compound	symmetry	system	functional	remark	result
gaseous InMeBr2	-	name: dibromo(methyl)indium	binary-encounter-Bethe (BEB) theory on Hartree-Fock orbitals with an ωB97M-V threshold	not checked against measurements	total electron-impact ionization cross section at 100 eV 13.7 Å²; total electron-impact ionization cross section at 200 eV 10.7 Å²; total electron-impact ionization cross section at 500 eV 6.27 Å²; total electron-impact ionization cross section at 1000 eV 3.81 Å²
the reaction cyclo[CCH(O)CHCHCHCH]* + O* → cyclo[CCCH(O)CHCHCH]* + OH* on Ru(10-11)	-	-	optB88-vdW//rev-vdW-DF2	the same calculation in rev-vdW-DF2 missed its lab check	activation energy relative to the separately adsorbed reactants 1.59 eV
clean TiN(100) surface	-	(2,4-dimethylpentadienyl)(ethylcyclopentadienyl)ruthenium adsorbed on a full inhibitor layer of 3-hexyne (bound by hexyne → C6H9* + ½ H2; 2.8 per nm²), less one molecule per cell,, 1.78 nm² cell	r²SCAN+rVV10	its electronic state is in doubt	shortest distance from the molecule's H to the surface's Ti 2.65 Å; height of the precursor's Ru relative to the undisturbed layer's topmost non-H atom 0.4 Å; Bader charge of the adsorbate -0.02 e
structural model 2 of SiO₂ on (001)-oriented Si	-	Si atom (bonded to 4 Si at 2.32 to 2.39 Å; 2.5 Å from the defect's centre; 1.4 Å into the Si from the interface) at an O vacancy with added H (charge 0; spin moment 1 μB; 1.1 Å into the Si from the interface) in a stack	HSE06 ΔSCF	atoms' shifts narrowly missed their lab check; one small model of the interface; the mean of any spin-split line; the passivant doesn't stay bonded at the defect; the frozen core made Si's shifts 12% too large in test molecules	E_B(Si 2p, with defect) − E_B(Si 2p, same atom without defect) -0.83 eV
RuAl	Pm3̄m, No. 221	[11̄1] step on the (110) surface, unreconstructed, one layer high, from the vicinal (6 5 -1) surface with terraces 13.4 Å wide, for the Al atom with 8 neighbours within 3.09 Å	GGA-PBEsol	-	displacement Δz from the ideal bulk site along the outward normal of the vicinal surface -0.09 Å; average bond length change relative to bulk -1.3 %
oxygen interstitial defect in a-In-Ga-O, In/Ga = 2/1	-	at a site where it rests at charge 0 as a peroxide ion, with O bonded to Ga at 1.98 Å, In at 2.26 Å, and O bonded to In at 2.22 Å, In at 2.24 Å, Fermi level at the conduction band minimum, against ½O2	HSE06 hybrid DFT	a learned potential made the glass; not checked against measurements, and a related check on crystals missed; one site in one model	formation energy in charge state 0 0.96 eV; formation energy in charge state -2 -0.53 eV
gaseous FeOF	-	name: fluorooxoiron	ωB97M-V without VV10//ωB97X-D3(BJ)	a ground state's spin is unsure	molecular dipole moment 0.62 D
isolated Zr adatom on Mo(110)	-	-	GGA-PBEsol	the same calculation in r2SCAN+rVV10 missed its lab check on metal adatoms	adsorption energy referenced to the isolated gas-phase atom (negative if bound) -6.685 eV
gas-phase dissociation InMe2(SiH3)⁺ → InMe2⁺ + SiH3	-	-	ωB97M-V//ωB97X-D3(BJ)	not checked against measurements	energy change on dissociation at 0 K 0.55 eV
a-InGaZnO₄ obtained at a quenching rate of 3 K ps⁻¹	-	O atom (bonded to 1 Ga and 2 Zn; 2.81 Å from the defect) at interstitial H (charge +1; as a hydroxyl; nearest metals In at 2.3 Å, Zn at 2.4 Å, Zn at 2.4 Å, Ga at 2.7 Å and In at 2.8 Å)	r2SCAN meta-GGA	not checked against measurements; a learned potential made the glass; includes a lasting rearrangement of the glass; without the cell's charged background, about 0.2 eV higher per unit of positive charge; with the core hole its sign may differ	initial-state O 1s core-level binding energy shift relative to the O average in the defect-free film -0.31 eV; initial-state O 1s core-level binding energy shift relative to the same atom in the defect-free structure -0.04 eV
1T-HfS₂	-	zirconium atom occupying a hafnium lattice site (Zr_Hf), with the pure elements as reservoirs	rev-vdW-DF2 with HSE06 band edges	not checked against measurements	ΔH_f (E_F = E_VBM + E_g/2) -0.01 eV; thermodynamically stable charge state at E_F = E_VBM + E_g/2 0.00 e
NiAl	Pm3̄m, No. 221	S bound to the Ni vacancy, S next to 8 Al and 6 Ni	r2SCAN meta-GGA	-	S vibrational energy ħω (lowest of three modes, frozen host lattice) 18 meV; ħω_2 of S in the frozen host (ω_1 ≤ ω_2 ≤ ω_3) 18 meV; energy of the highest of the three local vibrational modes of S in a frozen host lattice 18 meV